According to PBEsol, Cs₂PtC₂ (P3̄m1, no. 164) (ε_[0001] = +4.5%, uniaxial) has an electron effective mass of 0.42 electron masses.

At the SevenNet-0 (machine-learned potential) level, MnFe₂Pt (P3m1, no. 156) shows a shear modulus (Hill average) of 51.46 GPa, a Young's modulus (Hill average) of 138.3 GPa, an elastic constant C11 of 235.2 GPa, an elastic constant C12 of 135.1 GPa, an elastic constant C13 of 67.51 GPa and an elastic constant C33 of 322.1 GPa.

At the r2SCAN+rVV10 level, InAlO₃ (R3m, no. 160) shows a formation energy of -2.64 eV per atom.

According to r²SCAN, NbZr₂O₆ (P3̄m1, no. 164) ((112̄0) plane strained biaxially by +1%) has a density of states within about 0.2 eV of the Fermi level of 0.668 states/eV per atom.

According to HSE06, Ge₃HfSn₂O₉ (P4mm, no. 99) has a computed band gap of 2.75 eV.

According to PET-OMat-S (machine-learned potential), FeB-type TiSi (Pnma, no. 62) (7.5 GPa) has a volume of 14.3 Å³ per atom.

At the PET-MAD-S 1.6 (machine-learned potential) level, rock-salt LiBr (Fm-3m) shows a formation energy of -1.84 eV per atom. Experimentally, LiBr (Fm-3m) has a formation enthalpy of -83.9 kcal/mol (NaCl type, 298 K).

At the rVV10 level, Sn₃N₄ (I4̄3d, no. 220) (remark: doubtful: the gap is so narrow that the bands may be inverted) shows a hole mass (harmonic mean over directions) of 0.890 m_e.

According to PBE+U, GdEuP₆ (C2/m, no. 12) has a largest spin moment on one atom of 6.910 μB.

At the PBEsol level, AgAu₄Al (P6̄m2, no. 187) shows a volume of 16.9 Å³ per atom.

At the PET-OMAD-S (machine-learned potential) level, Te (P3₁21, no. 152) (remark: doubtful: it includes the strain energy of another functional's geometry) shows an energy relative to the C2/m structure of 3.26 meV/atom.

At the AM05 level, Zn3STe2 (C222) shows a computed smallest direct gap of 1.104 eV.

At the PET-OMat-S (machine-learned potential) level, Mn₃Co₃Ga₂ (P4̄m2, no. 115) shows a volume of 12.4 Å³ per atom.

According to PBEsol, MgZnSn₂O₆ (R3, no. 146) ((0001) plane strained biaxially by +2.4%) has a volume of 11.7 Å³ per atom.

At the SevenNet-0 (machine-learned potential) level, Pb2HfTiO6 (I4mm) shows a volume of 13.7 Å³ per atom.

At the LDA level, ScAlN₂ (P4/mmm, no. 123) shows a volume of 9.7 Å³ per atom.